First-principles data

C10H4N2S2 [P21/c, monoclinic], +3% biaxial strain in (010), no Poisson relaxation / r²SCAN+rVV10 / CBM effective mass 2.67 m_0
pyrochlore Ta2Ca2O7, [110] axis strained uniaxially by +0.5% / MVS / CBM effective mass 0.72 m_0
FePTe [P21/c] / WC / CBM effective mass 1.27 m_0
CIN [Pmmn] / rVV10 / CBM effective mass 1.49 m_0
Co8P8Te5Se3 [P1], -3% biaxial strain in the (001) plane / HSE / CBM effective mass 1.08 m_0
Ti2SrPbO6 [P4/mmm, tetragonal], at 2 GPa / mBJ (remark: doubtful) / CBM effective mass 0.83 m_0
HfW2O8 [P-3m1] / HSE06+D3(BJ) / CBM effective mass 0.81 m_0
YInTlLaSe4 [P2/m, monoclinic] / GGA-PBEsol / CBM effective mass 0.65 m_0